Within DFT (PBEsol), monoclinic Fe-Co compound FeCo₅ (001) (No. 10) (18.1 Å slab) is found to have a density of states within about 0.2 eV of the Fermi level of 1.007 states/eV per atom, a spin polarisation near the Fermi level of -67.45 % and a largest spin moment on one atom of 2.512 μB.